First-principles data

We ran rev-vdW-DF2 on an adlayer of MoCp on Mo(111) (1.55 nm² cell) (remark: not checked against measurements; at best metastable in rev-vdW-DF2; a forced packing, past saturation) and found that its average formation energy per adsorbate at a coverage of 5.8 nm⁻², relative to bulk Mo and gas-phase CH$_4$ and H$_2$ is 5.68 eV.
We ran transition-state theory on optB88-vdW//r2SCAN+rVV10 on the reaction Mo(CO)6 → Mo(CO)5* + CO at a full inhibitor layer of 1,2,4-triazole (bound by triazole + OH* → C2H2N3* + H2O; 2.7 per nm²) on amorphous Al$_2$O$_3$ surface bearing 7.2 OH groups per nm² (surface cell area 1.11 nm², p = 10 Pa) (remark: not checked against measurements; one patch of a glass that a learned potential made; the slab has a lower form; with estimated vibrations) and found that its base-10 logarithm of the per-site net rate in s⁻¹ at 150 °C, assuming no competing reactions is -7.4, its base-10 logarithm of the per-site net rate in s⁻¹ at 250 °C, assuming no competing reactions is -6.1 and its base-10 logarithm of the per-site net rate in s⁻¹ at 350 °C, assuming no competing reactions is -5.2.
When the surface formed by adsorbing HF on bare AlN(10$\bar{1}$0) at an areal density of 6.5 nm⁻² (A = 0.93 nm² per surface cell) is calculated with r2SCAN+rVV10, the q_Al from Bader analysis before modification, averaged over surface Al that will bond to 1 added F is 2.43 e, the post-modification mean Bader charge of surface Al bound to 1 added F is 2.53 e, the average initial length of the Al–N back bonds left unbroken by the modification, for surface Al atoms that bond to 1 added F is 1.810 Å and the mean d(Al–N) of intact back bonds, post-modification, surface Al with 1 added F is 1.889 Å.
When the reaction CH3CH(CH2)OH* → CH3C(CH2)OH* + H* on Ru(0001) is calculated with harmonic transition-state theory on optB88-vdW//rev-vdW-DF2 (remark: the same calculation in rev-vdW-DF2 missed its lab check on barriers), the log₁₀ of the forward rate constant k$_f$ (s⁻¹) at 200 °C is 8.5, the log₁₀ of the forward rate constant k$_f$ (s⁻¹) at 300 °C is 9.3, the log₁₀ of the forward rate constant k$_f$ (s⁻¹) at 400 °C is 9.8 and the log10 of the backward rate constant in site⁻¹ s⁻¹ at 300 °C and unit coverages is 5.5.
We ran r2SCAN + T-matrix on Sn on C's site in 4H-SiC (P63mc) (4H polytype, hexagonal (h) C site, charge +2) (remark: not checked against measurements; the defect's scattering is probably a little low; a weak resonance can come from the cell's size; rough, as its electronic state depends on the k-points) and found that its phonon-scattering resonance frequency f$_{res}$ is 2.9 THz.
We ran rev-vdW-DF2 on Ti(CH3C(CH2)CH3)(CH3)Cl2 adsorbed on Al-terminated γ-TiAl(110) (remark: this method missed its lab check; some starts fell apart, so it may be short-lived) and found that its E$_f$ (vs. Ti(s), CH$_4$(g), HCl(g), H$_2$(g)) is -0.71 eV.
When the aqueous cleavage of the Si-Si bond of Si(OH)2F-SiH3 (a cluster model of silicon) by HF2⁻ (3 further explicit waters, etchant at 1 mol/L, associative path) is calculated with LC-ωPBE-D3(BJ)/SMD//B3LYP-D4 (remark: this method missed its lab check; the change with temperature is unreliable), the log10 of the pseudo-first-order Eyring rate constant per bond in s⁻¹ at 80 °C and 1 mol/L etchant is -1.6.
When IrF$_6$(ads) → IrF$_5$(ads) + F(ads) on Ir(111) at a F precoverage of 9.7 nm⁻² (lateral cell area: 1.03 nm²) is calculated with harmonic transition-state theory on r2SCAN+rVV10//rev-vdW-DF2 (remark: the same calculation in rev-vdW-DF2 missed its lab check on clean surfaces' barriers; may be too fast, as any rise to the separated fragments isn't counted), the log₁₀ of the forward rate constant k$_f$ (s⁻¹) at 200 °C is 6.4, the log₁₀ of the forward rate constant k$_f$ (s⁻¹) at 300 °C is 7.6, the log₁₀ of the forward rate constant k$_f$ (s⁻¹) at 400 °C is 8.3 and the log10(s$_r$) at 300 °C, with s$_r$ the reactive sticking coefficient without blocking by the layer is 0.0.
When ZrO$_2$:Cr (Pca2₁, 6.25% cation-site substitution, 1.56% of O sites vacant for charge balance) (fully relaxed, single Zr$_{30}$Cr$_2$O$_{63}$ SQS) is calculated with PBEsol, the one third of the trace of the static dielectric tensor at fixed strain is 25.8, the static relative permittivity ε$_r$ along the long axis a at constant strain is 22.1, the static dielectric tensor component ε$_{22}$ at constant strain is 27.8 and the ε$_{cc}$(0) at fixed strain, c being the polar axis is 27.6.
We ran optB88-vdW//rev-vdW-DF2 on CH$_3$N(CH)CH$_2$CH(CH$_3$)O* → CH$_3$N(C)CH$_2$CH(CH$_3$)O* + H* on Ni(111) (remark: the same calculation in rev-vdW-DF2 missed its lab check) and found that its barrier height from the adsorbed reactant to the transition state is 0.13 eV.
We ran r2SCAN+rVV10 on a freestanding (110)-oriented rutile TiO$_2$ (P42/mnm) film 4 cation layers thick (2×1 in-plane cell, uptake of 4 HF per face per 38 Å²) (remark: not checked against measurements) and found that its average q$_{Bader}$ of surface O bound to 3 cations is -1.18 e, its ⟨d$_M$–OH⟩ for surface μ_2-OH is 1.95 Å, its mean Bader charge q$_B$ of surface OH species shared by 2 metal centres is -0.54 e and its average Bader charge of surface H$_2$O not bonded to any cation is 0.09 e.
When Ruddlesden-Popper-type Sr$_5$Ti$_4$O$_{13}$ (stress-free, space group Ccce, the ideal Ruddlesden-Popper cell's axes a ≤ b, single domain at 0 K and fixed strain) is calculated with r2SCAN+rVV10 with PBEsol's Born charges and ε∞ (remark: this method missed its lab check; a very soft mode makes the permittivity uncertain along one axis; functionals disagree over twofold along one direction; functionals disagree on whether it's polar; the soft mode is very sensitive to the pseudopotentials), the lowest principal static k-value is 48.5, the second-largest principal static dielectric constant is 530 and the max. principal static k-value is 610.
We ran HISS on one N atom replacing one O atom in a-Ga$_2$O$_3$ (O site, pre-defect bonds to Ga of 1.83/1.93/1.95 Å, E$_F$ = E$_C$, vs. ½N$_2$ and ½O$_2$) (remark: a learned potential made the glass; not checked against measurements, and a related check on crystals missed; a single hole may be bound too weakly; one site in one model) and found that its formation energy at charge 0 is 4.78 eV.
We ran HSE06 on Mg/Mo co-substituted wurtzite AlN with cation-site fractions of 25% Mg and 8.33% Mo (unstressed single-domain crystal, disorder represented by a single Al$_{32}$Mg$_{12}$Mo$_4$N$_{48}$ quasirandom cell) (remark: the same calculation in r2SCAN+rVV10 missed its lab check) and found that its piezoelectric coefficient d$_{33}$ is 10.0 pm/V, its piezoelectric coefficient d$_{31}$ is -3.7 pm/V, its piezoelectric coefficient d$_{15}$ is -2.7 pm/V and its d33,f (clamped film, along c) is 7.02 pm/V.
When the reaction HfCl4 → HfCl3* + Cl* (opening one of the surface's Si-O bonds) on chlorine-functionalized SiO$_2$(101) in the α-cristobalite phase with 4.9 Cl per nm² (slab cell with a surface area of 1.63 nm²) is calculated with HSE06-D3(BJ)//r2SCAN+rVV10 (remark: r2SCAN+rVV10 missed its lab check on barriers), the activation energy from the adsorbed state is 2.49 eV and the transition-state energy relative to the separated reactants is 2.00 eV.
We ran LAK with a full core hole on r2SCAN geometries on an O atom (of a hydroxyl; neighbours Ga at 2.02 Å (which has 6 O), In at 2.23 Å (5 O), In at 2.48 Å (5 O); H at 0.981 Å; 0.98 Å from the defect) at interstitial H (charge +1; as a hydroxyl; nearest metals In at 2.3 Å, Ga at 2.4 Å, In at 2.5 Å, Ga at 2.6 Å and Ga at 2.9 Å) in amorphous InGaZnO4 (1 eV broadening, energy scale calibrated to ZnO's measured peak) (remark: such values missed their lab check; a learned potential made the glass) and found that its O K-edge onset energy (σ = 0.25 Mb) is 533.53 eV, its O K-edge XAS centroid (528–548 eV) is 539.37 eV, its 1st peak energy in O K-XANES (of 2 peaks) is 536.5 eV and its position of the 2nd of 2 oxygen K-edge absorption peaks is 540.3 eV.
When [Sn(OH)$_4$(H$_2$O)$_2$](aq) (dist. oct., spin mult. 1) is calculated with B3LYP-D4/C-PCM with no outer waters, the bond length r(O-H) at the H bearing the most positive charge is 0.973 Å, the zero-point energy is 263.0 kJ/mol and the number of atoms directly bonded to the tin atom is 6.
We ran r2SCAN+rVV10//rev-vdW-DF2 on the surface reaction CHNH_ads → CH_ads + NH_ads on TaSi$_2$(10$\bar{1}$2), Si termination (remark: not checked against measurements; the surface itself rearranges) and found that its reaction energy E$_{rxn}$, non-interacting separate adsorbates is -1.35 eV.
When pseudomorphic niobium on platinum (100) is calculated with PBEsol (remark: the same calculation in r2SCAN+rVV10 missed its lab check on wetting), the film growth energy per atom for ML 1 with unstrained bulk metal as the reference (negative sign = wetting) is -0.40 eV, the energy cost per atom of growing monolayer 2 from strain-free bulk metal is -0.29 eV, the energy cost per atom of growing monolayer 3 from strain-free bulk metal is 0.30 eV, the change in surface energy on adding the first monolayer, relative to the bulk metal is -0.84 J/m2 and the burial energy per atom of the first monolayer, below the substrate's top layer is -1.62 eV.
We ran rev-vdW-DF2 on the reaction 10/3 RhAl(s) + [RhCl(CO)2]2(g) → 4/3 Al2O3(s) + 16/3 Rh(s) + 4 C(s) + 1/3 [AlCl3]2(g) (remark: this method missed its lab check, putting depositions too far uphill) and found that its ΔE$_{el}$ for the reaction is -10.86 eV, its Gibbs free energy of reaction at 200 °C and 1 bar partial pressure of each gas is -9.31 eV, its Gibbs free energy of reaction at 300 °C and 1 bar partial pressure of each gas is -9.00 eV and its Gibbs free energy of reaction at 400 °C and 1 bar partial pressure of each gas is -8.68 eV.
We ran r2SCAN on the Σ5 (001) twist grain boundary in CsCl-type RuAl (remark: not checked against measurements; a lower structure may exist; the work of separation may be too high) and found that its separation energy is 3.80 J/m2.
We ran LAK ΔSCF on r2SCAN geometries on a Hf atom (bonded to 4 O at 1.94 to 2.08 Å and 1 F at 2.06 Å; bonded to the added F; 3.4 Å into the monoclinic HfO2(010) from the electrode's outer plane) at interstitial F (2.0 Å into the monoclinic HfO2(010) from the electrode's outer plane) in a stack of monoclinic HfO$_2$(010) slab contacted on both sides by TiN(001) (remark: atoms' shifts narrowly missed their lab check; one small model of the interface; the stack has a lower, rebuilt form; includes a wider rearrangement of the stack; atoms move off their sites; a final state screened by an electron from the metal, up to 1 eV under the poorly screened one; the oxide's binding energies are probably too high) and found that its Hf 4f XPS binding energy difference (solid vs. Fermi level minus gas-phase HfF$_4$ vs. vacuum level) is -7.85 eV.
When layered hexagonal (held flat) ZnO with Sr on 33.3% of the cation sites (stress-free, one quasi-random Zn32Sr16O48 cell) is calculated with r2SCAN+rVV10, the Zn effective coordination number is 3.7, the average bond length l$_{av}$ of Zn is 1.998 Å, the Sr effective coordination number is 4.8, the average bond length l$_{av}$ of Sr is 2.404 Å, the O effective coordination number is 3.1 and the average bond length l$_{av}$ of O is 2.045 Å.
We ran HSE06 on N_S in free-standing monolayer 2H-MoS$_2$ under 2% biaxial compressive strain (remark: such values missed their lab check) and found that its transition level ε(+1/0) measured from the VBM is -0.21 eV, its transition level ε(+1/0) measured down from the CBM is 2.71 eV, its charge-state transition energy E(+1/0) on the absolute vacuum scale is -6.49 eV, its transition level ε(0/-1) measured from the VBM is 1.03 eV, its transition level ε(0/-1) measured down from the CBM is 1.47 eV and its charge-state transition energy E(0/-1) on the absolute vacuum scale is -5.25 eV.
We ran DD-RSH-CAM on an interstitial carbon atom in HfZrO$_4$ (hafnium zirconate) (P2$_1$) (ordered phase of the alloy) (remark: a lower state may be missing; this method missed its lab check) and found that its transition level ε(+4/+2) measured from the VBM is 3.54 eV and its transition level ε(+4/+2) measured down from the CBM is 3.20 eV.
We ran PBEsol on a single Mo atom adsorbed on a two-monolayer pseudomorphic Mo film on W(110) (remark: the same calculation in r2SCAN+rVV10 missed its lab check on metal adatoms; the added element's arrangement is assumed) and found that its energy of adsorption from the free atom (negative for stable adsorption) is -5.873 eV.
We ran ωB97M-V//ωB97X-D3(BJ) on gaseous ZnCl2(CO) (name: carbonyldichlorozinc) and found that its cation energy change on optimisation from the neutral molecule's geometry is -0.75 eV and its change in anion energy upon geometry optimization from the neutral structure is -1.23 eV.
When the gas-phase dissociative electron attachment e⁻ + GaCpCl2 → GaCl2 + Cp⁻ is calculated with r2SCAN-D4//ωB97X-D3(BJ) (remark: not checked against measurements), the 0 K thermochemical limit for the reaction is 0.81 eV.
When an isolated [110] wire in vacuum, 0.46 nm in diameter, of CoSi$_2$ (cobalt disilicide) (Fm$\bar{3}$m) (5 atoms/cell, cell formula Co$_2$Si$_3$) is calculated with r2SCAN (remark: not checked against measurements; magnetic here, unlike the bulk, perhaps spuriously), the energy ΔE above the bulk crystal at T = 0 K with Co metal as the reservoir for atoms in excess of stoichiometry is 1.499 eV/atom and the 0 K surface excess energy per nominal area with a metallic Co reservoir for off-stoichiometric atoms is 2.21 J/m2.
We ran r2SCAN on an O vacancy with added N near the interface of amorphous SiO2 on amorphous InGaZnO4 (model 2) (0.5 Å into the amorphous InGaZnO4 from interface 2) (remark: one site in one model; the glass itself may hold the carrier; the same calculation in HSE06 missed its lab check) and found that its +1/-1 CTL referenced to the VBM of amorphous InGaZnO$_4$ is 0.66 eV.
We ran rev-vdW-DF2 on a vacancy of S beside a vacancy of S across the layer in free-standing monolayer SnS (puckered) (remark: not checked against measurements) and found that its E$_{bind}$ (> 0 is attractive) for neutral pair from neutral constituents is 0.10 eV.
We ran r2SCAN on interstitial Fe in zinc-blende AlP (F-43m) and found that its shortest Fe–P separation, defect charge +2 is 2.36 Å and its shortest Fe–P separation, defect charge +1 is 2.33 Å.